We ran r2SCAN+rVV10 on a surface O atom (bonded to Ti; accepting an H bond from N, accepting an H bond from O; 0.3 Å below the adsorbate-free surface's top heavy atom) beside reacted Zr(NMe2)4 (turned into C8H26N4Zr (with H2 from the slab, on O)) on (001)-oriented anatase TiO2 after surface hydroxylation (4.7 × 10¹⁴ terminal OH groups/cm²) (surface coverage 0.78 nm⁻²) (remark: the real surface's full reconstruction is left out; other products may be lower) and found that its bond length O-Ti is 1.69 Å, its hydrogen-bond length from H to its acceptor (accepted from O) is 1.42 Å and its hydrogen-bond length from H to its acceptor (accepted from N) is 1.82 Å.